Simulation summary

According to harmonic transition-state theory on optB88-vdW//rev-vdW-DF2, the reaction O2* → 2 O* on Ru(0001) precovered with 1.3 chd per nm² (1.59 nm² cell, chd: 1,3-cyclohexadiene) (remark: the same calculation in rev-vdW-DF2 missed its lab check on clean surfaces' barriers; an adsorbed state may be short-lived; the search may have missed a lower arrangement of the layer; the saddle is mainly another motion than the bond's breaking) has a log₁₀ of the forward rate constant kf (s⁻¹) at 200 °C of 12.6, a log₁₀ of the forward rate constant kf (s⁻¹) at 300 °C of 12.6 and a log₁₀ of the forward rate constant kf (s⁻¹) at 400 °C of 12.6.
According to LAK + Boltzmann transport with a constant mean free path, tetragonal SnP (r²SCAN geometry) (remark: the same calculation in r2SCAN missed its lab check; so anisotropic that a polycrystal's value can lie far from the mean) has a nH(295 K) from the magnitude of the mean Hall coefficient of 2.19 ×10²² cm⁻³ and a μH/λ at 295 K (mean free path λ in nm) of 2.23 cm² V⁻¹ s⁻¹.
At the HSE06 on r²SCAN geometries level, an O atom (bonded to 1 In, 1 Ga and 2 Zn; 3.23 Å from the defect) at interstitial H (charge -1; as H on metal; nearest metals Zn at 1.8 Å, In at 2.0 Å, In at 2.4 Å, Ga at 2.7 Å and Ga at 2.7 Å) in amorphous InGaZnO4 (cooled at 3 K/ps) (remark: such values missed their lab check; a learned potential made the glass; usually not the lowest form at this charge) shows a ¹⁷O quadrupolar coupling constant C_Q of 3.59 MHz.
At the r²SCAN molecular dynamics level, one impact of a neutral 25 eV Ar atom on initially bare Si(100), with buckled dimers (p(2×2)), after adding 13.5 F per nm² (incident along the normal, aimed at a point 0.1 Å from the middle of the widest gap between the top atoms, on a line that passes 1.44 Å from F 0.5 Å below the top and 0.89 Å from Si 3.5 Å below the top, slab at 0 K, depths below the host's highest atom, negative above it) (remark: one trajectory, not a mean) shows a projectile depth position (t = 672.5 fs) of -2.59 Å.
At the RPBE//rev-vdW-DF2 level, cyclo[C(CHCH)CHCHCHCH]* + * → cyclo[C(CHC)CHCHCHCH]* + H* over Ir(111) (remark: not checked against measurements) shows a ΔrE for separately adsorbed species of 0.09 eV.
At the rev-vdW-DF2//r²SCAN+rVV10 level, the reaction N-SiH(NMe2)2* + NH2 → N-Si(NMe2)2* + NH3 (hydrogen abstraction by a radical; following N-H* + SiH(NMe2)3 → N-SiH(NMe2)2* + HNMe2; the grafted Si is bonded to one NH of the surface) on (0001) face of β-Si₃N₄ bearing 6.0 NH₂ and 6.0 NH per 100 Å² (simulation cell of area 1.50 nm²) (remark: not checked against measurements) shows a reaction energy from separated reactants to separated products of -0.89 eV, a ΔE from infinitely separated reactants to infinitely separated products for the best of the sites tested of -0.94 eV, a reaction energy from isolated reactants to adsorbed products (before desorption) of -1.16 eV and an E_des of the gas-phase product of 0.27 eV.
According to HSE, interstitial Mo in monoclinic HfO2 (P21/c) (in the lowest form on its migration path) (remark: a rival form or path lies close; the supercell may bias an open shell's anisotropy; not checked against measurements) has a minimum principal component of the elastic dipole tensor, charge state +2, Fermi level at the valence band maximum (positive for expansion) of -3.5 eV, a middle principal elastic dipole moment at charge +2, Fermi level at VBM (sign convention: positive expands the crystal) of 15.2 eV and a most positive principal value of the elastic dipole tensor for charge state +2, Fermi level pinned at the VBM (positive for an expansive defect) of 22.7 eV.
At the HSE level, the point defect Pt_Zr in t-ZrO₂ (remark: a further charge may be stable; the carriers may be the host's own; a charge may not be stable) shows an upper limit of the stable charge-state range of 6 e.
According to optB88-vdW//rev-vdW-DF2, zinc-blende SiC (remark: not checked against measurements) has an enthalpy of formation at 298 K (harmonic approximation) of -0.261 eV per atom.
At the rev-vdW-DF2 level, the reaction Ru(Me-amd)2(CO)2* → Ru(Me-amd)(CO)2* + Me-amd* on Ru/Si-terminated CsCl-type RuSi(110) (Me-amd: N,N'-dimethylacetamidinate) (remark: this method missed its lab check; DFT didn't follow the whole path) shows an activation energy (Ea) relative to the adsorbed reactant state of 0.43 eV and an apparent activation energy relative to the gas-phase reactant of -0.54 eV.
According to r²SCAN+rVV10, the reaction Hf-N + NH3 → Hf-NH2 + H-N of one molecule with one Hf-N bond in Hf₂Si₂O₅N₂ in non-crystalline form (at a typical bond of length 2 Å, where the Hf under attack has 5 O and 1 N neighbors and the departing N has 2 Si and 1 Hf, at 100° and 139° to the bond) (remark: a learned potential made the glass; other bonds change too; the attacked bond doesn't fully break; a higher saddle may lie on the way) has a change in zero-point energy from the isolated gas molecule and empty glass to the transition state of 0.04 eV.
According to GGA-PBEsol, interstitial C in an amorphous Al₂O₃ stack with Mo(110) electrodes on both sides and 6.2 extra O per nm² (at an areal concentration of 8.9 × 10¹³ cm⁻² in the electrode's outer atomic plane at interface 1) (remark: one site in one model; only its sign was checked against measurements) has a ΔΦe, positive for increasing effective work function of 0.17 eV.
According to transition-state theory on r²SCAN+rVV10, the reaction Mo(PhEt)2 → Mo(PhEt)* + PhEt* (Mo(PhEt)2 = bis(ethylbenzene)molybdenum) at a full inhibitor layer of pyridine (bound by pyridine → C5H4N* + ½ H2; 4.6 per nm²), less one molecule per cell, on clean Mo(110) surface (supercell area 1.54 nm², p_gas = 10 Pa) (remark: not checked against measurements; from a constrained structure, not a true saddle; with estimated vibrations) has a log10 A (s⁻¹), reaction from the adsorbed state, 250 °C of 13.7 and a log10 of the surface reaction rate constant relative to the adsorbed state, k in s⁻¹, T = 250 °C of -33.9.
At the r²SCAN level, an O atom (bonded to 4 In at 2.11 to 2.30 Å) (the higher in coupling of 2 such) in amorphous In-Ga-Zn-O (In:Ga:Zn = 10:1:1) (non-defective cell, melt-quench realization 3) (remark: such values missed their lab check; a learned potential made the glass) shows a ¹⁷O quadrupolar coupling constant C_Q of 2.23 MHz and an asymmetry ηQ of the quadrupole coupling tensor of 0.85.
According to LAK + defect scattering theory, Pt on Nb's site in Nb (Im-3m) has a dρ_0/dc (c → 0) of 2.60 μΩ cm per at.%.
According to RPBE//rev-vdW-DF2, the surface reaction Co(CH₂CCH₂)(CO)₃_ads → Co(CH₂CCH₂)(CO)₂_ads + CO_ads over Co(0001) has an activation energy (Ea) relative to the adsorbed reactant state of 0.03 eV.